DFT results

Task: estimate the rev-vdW-DF2//r²SCAN+rVV10 result for the etch step (*Si)GeH2(OH) → *Si(OH) + GeH2(g) (GeH2 leaving) on Si(111) surface with each topmost Si atom bonded to one H atom (1.15 nm² cell) (remark: r2SCAN+rVV10 missed its lab check on barriers; the products lie above the transition state; the saddle covers only part of the step).
Answer: ΔE‡ 1.08 eV and overall energy barrier (largest increase from any state to a subsequent one, including desorption) 1.48 eV

Task: estimate the r²SCAN+rVV10 result for the reaction BuCHCH2 → C6H12(CH3)* (in which the surface's Si-C bond parts, with what it took from the surface in brackets; BuCHCH2 = 1-hexene) on methylated amorphous SiO2 (a model of SiOCH), with 2.8 Si-CH3 and 1.4 OH per nm² (1.45 nm² cell) (remark: this method missed its lab check on barriers; one patch of a glass that a learned potential made; the slab may have a lower form).
Answer: activation barrier from the adsorbed state 3.64 eV and ETS − E(separated reactants) 2.98 eV